DFT results

interstitial C near the interface of nitrided SiO2 on 4H-SiC(11-20), 7.3 Å into the 4H-SiC from interface 2, bonded to 1 C + 2 Si at charge +2, bonded to 1 C + 3 Si at charge -2 by DFT-HSE06 (remark: one site in one model; this method missed its lab check) → isotropic C-13 HFC of the atom with the most spin, q = +1 32.7 MHz